BiScSe2Te, 2D sheet by DFT (PBE) (remark: doubtful) -> electron affinity 3.86 eV
Cd2SeTe (P3m1), at 2 GPa by DFT (PBEsol) -> volume 30.2 Å³ per atom